DFT results

ordered In1.5Ga0.5NAs [Pmm2] by HSE06 -> density of states within about 0.2 eV of the Fermi level 0.085 states/eV per atom
Co3Pt3Cu [Cm] by HSE06 -> density of states within about 0.2 eV of the Fermi level 0.309 states/eV per atom, spin polarisation near the Fermi level -19.60 %, largest spin moment on one atom 2.299 μB
TbPtBi [F-43m], fixed TbPtSb cell by HSE06 -> density of states within about 0.2 eV of the Fermi level 0.010 states/eV per atom, largest spin moment on one atom 5.934 μB
Ta4V5 [P-3m1] by PBEsol -> density of states within about 0.2 eV of the Fermi level 1.621 states/eV per atom, shear modulus (Hill average) 48.47 GPa, Young's modulus (Hill average) 134.5 GPa, elastic constant C11 258.1 GPa, elastic constant C12 169.1 GPa, elastic constant C13 172.6 GPa
Pt3Sn [Fm-3m] by OFR2 -> density of states within about 0.2 eV of the Fermi level 0.451 states/eV per atom, mean Fermi velocity 7.885 10⁵ m/s
ScCo3B2 [P6/mmm], +1.5% shear strain between [11-20] and [0001] by PBEsol -> density of states within about 0.2 eV of the Fermi level 0.521 states/eV per atom, energy relative to the unstrained cell 1.127 meV/atom, shear stress 2.409 GPa
MgSn2P2 [R-3m] by PBEsol -> density of states within about 0.2 eV of the Fermi level 0.271 states/eV per atom, shear modulus (Hill average) 31.18 GPa, Young's modulus (Hill average) 79.46 GPa, elastic constant C11 107.5 GPa, elastic constant C12 44.85 GPa, elastic constant C13 37.72 GPa
ordered Cd0.5Mg0.5S0.5Te0.5 [I-4m2], at p = 4 GPa by r2SCAN (remark: doubtful: the average over energy may be far from the value at the Fermi level itself, and can even change the other way) -> density of states within about 0.2 eV of the Fermi level 0.051 states/eV per atom
V2Ni7 [C2/m] by BLYP -> density of states within about 0.2 eV of the Fermi level 0.993 states/eV per atom
Rh5Al3 [Cmmm], ε_biax = +2% in the (010) plane, all other strains zero by r2SCAN -> density of states within about 0.2 eV of the Fermi level 0.570 states/eV per atom, energy relative to the unstrained cell 16.23 meV/atom, mean in-plane stress, positive in tension 9.060 GPa
Ca2ZnSn2 [C2/m] by HSE06 -> density of states within about 0.2 eV of the Fermi level 0.178 states/eV per atom
Ag6AlSn3 [Cm] by r2SCAN (remark: doubtful) -> density of states within about 0.2 eV of the Fermi level 0.278 states/eV per atom
Sc2InTe [P63/mmc], fixed Sc2InSe cell by r2SCAN -> density of states within about 0.2 eV of the Fermi level 0.570 states/eV per atom, shear modulus (Hill average) 41.06 GPa, Young's modulus (Hill average) 108.5 GPa, elastic constant C11 129.0 GPa, elastic constant C12 72.20 GPa, elastic constant C13 92.38 GPa
HfPdAg [I4mm] by rSCAN -> density of states within about 0.2 eV of the Fermi level 0.341 states/eV per atom, mean Fermi velocity 5.705 10⁵ m/s
Rh2Co3 [Fmmm], at p = 5 GPa by WC -> density of states within about 0.2 eV of the Fermi level 1.569 states/eV per atom, spin polarisation near the Fermi level -50.30 %, largest spin moment on one atom 1.786 μB
NiCu6 [C2/m], +1.5% axial strain along [010] at fixed cross-section by HSE12 -> density of states within about 0.2 eV of the Fermi level 0.240 states/eV per atom, energy relative to the unstrained cell 1.482 meV/atom, uniaxial stress, positive in tension 2.810 GPa
Ru5Al2 [R-3m] by mBEEF -> density of states within about 0.2 eV of the Fermi level 0.675 states/eV per atom, spin polarisation near the Fermi level -5.75 %, largest spin moment on one atom 1.365 μB
NbCoNi [Cmcm] by PBEsol -> density of states within about 0.2 eV of the Fermi level 0.780 states/eV per atom, shear modulus (Hill average) 86.34 GPa, Young's modulus (Hill average) 231.1 GPa, Poisson's ratio (Hill average) 0.338, longitudinal speed of sound in a polycrystal 6.189 km/s, transverse speed of sound in a polycrystal 3.059 km/s
W6PtAl [P4/mmm] by mTASK -> density of states within about 0.2 eV of the Fermi level 0.497 states/eV per atom
Pd2AuIn4 [C2/m] by AM05 -> density of states within about 0.2 eV of the Fermi level 0.401 states/eV per atom
Fe5CoRh2 [I4/mmm], -0.75% isotropic strain within the (001) plane by rMS-RPBEl -> density of states within about 0.2 eV of the Fermi level 0.468 states/eV per atom, spin polarisation near the Fermi level -51.04 %, largest spin moment on one atom 3.029 μB
Al2Cu [I41/amd] by PBEsol -> density of states within about 0.2 eV of the Fermi level 0.332 states/eV per atom
In4BSb2As3 [R3m] by HSE06 -> density of states within about 0.2 eV of the Fermi level 0.082 states/eV per atom
Ir3Si4 [R-3m] by PBEsol -> density of states within about 0.2 eV of the Fermi level 0.283 states/eV per atom
La2Ni4CuSi3 [P-4m2], -1.5% isotropic strain within the (110) plane by r2SCAN -> density of states within about 0.2 eV of the Fermi level 0.625 states/eV per atom, energy relative to the unstrained cell 2.102 meV/atom, mean in-plane stress, positive in tension -1.671 GPa
diyttrium carbide electride [R-3m], +1.12% [11-20]/[0001] shear strain by WC -> density of states within about 0.2 eV of the Fermi level 0.938 states/eV per atom, mean Fermi velocity 2.157 10⁵ m/s
Rh5TlAl4 [P4/mmm], +3.6% [100]/[001] shear strain by HSE06 -> density of states within about 0.2 eV of the Fermi level 0.208 states/eV per atom, energy relative to the unstrained cell 3.116 meV/atom, shear stress 1.983 GPa
WCo2 [Fd-3m] by TM -> density of states within about 0.2 eV of the Fermi level 1.577 states/eV per atom, spin polarisation near the Fermi level -23.18 %, largest spin moment on one atom 0.644 μB
Sc2TiO [P63/mmc], on the lattice of Sc2ZrO by HSE06 -> density of states within about 0.2 eV of the Fermi level 0.658 states/eV per atom
Y4FeZn3 [P4/mmm] by r2SCAN -> density of states within about 0.2 eV of the Fermi level 1.004 states/eV per atom, spin polarisation near the Fermi level -33.30 %, largest spin moment on one atom 2.811 μB
Ta2MoS2Se4 [P3m1] by r2SCAN -> density of states within about 0.2 eV of the Fermi level 0.510 states/eV per atom
HfTi2Cr2N5 [R3m], ε_biax = +2.4% in the (0001) plane, all other strains zero by r2SCAN+rVV10 -> density of states within about 0.2 eV of the Fermi level 0.277 states/eV per atom, spin polarisation near the Fermi level -6.85 %, largest spin moment on one atom 2.587 μB